Simulation summary

PBEsol gives Sc2GeSiO7 (Cm) (+3% biaxial strain in the (001) plane, other dimensions held) an average nearest-neighbor distance ⟨dNN⟩ of 1.777 Å, a min. Ge–1NN distance of 1.749 Å and a distance from Ge to its farthest first-shell neighbor of 1.774 Å.
LDA predicts that NW2 (I4_1/amd) (remark: doubtful) has an average nearest-neighbor distance ⟨dNN⟩ of 2.079 Å.
rev-vdW-DF2 predicts that CdMoO6Te (P-42_1m) (biaxially strained by +2.4% in the (001) plane, cell otherwise fixed) has an average nearest-neighbor distance ⟨dNN⟩ of 1.884 Å, a min. Mo–1NN distance of 1.727 Å and a distance from Mo to its farthest first-shell neighbor of 1.886 Å.
PBEsol predicts that Au4BiIn (R3) (biaxially strained by -4.5% in the (0001) plane, cell otherwise fixed) has an average nearest-neighbor distance ⟨dNN⟩ of 2.792 Å, a min. Au–1NN distance of 2.747 Å and a distance from Au to its farthest first-shell neighbor of 3.569 Å.
PBEsol predicts that Sr5Bi3 (P63/mcm) (+1.5% uniaxial strain along [11-20], other dimensions held) has an average nearest-neighbor distance ⟨dNN⟩ of 3.371 Å, a min. Sr–1NN distance of 3.313 Å and a distance from Sr to its farthest first-shell neighbor of 4.145 Å.
r2SCAN gives FeLa2LiO6 (R-3) (biaxially strained by +2.4% in the (0001) plane, cell otherwise fixed) an average nearest-neighbor distance ⟨dNN⟩ of 2.004 Å, a min. O–1NN distance of 1.864 Å and a distance from O to its farthest first-shell neighbor of 2.087 Å.
PBEsol gives NiSe (F-43m) (fixed CuSe cell) an average nearest-neighbor distance ⟨dNN⟩ of 2.345 Å and an average Ni-site bond length (4 nearest neighbors) of 2.345 Å.
PBE gives V3Cu3Sn2 (P-6m2) (on the lattice of Mn3Cu3Sn2) an average nearest-neighbor distance ⟨dNN⟩ of 2.562 Å and an average V-site bond length (12 nearest neighbors) of 2.738 Å.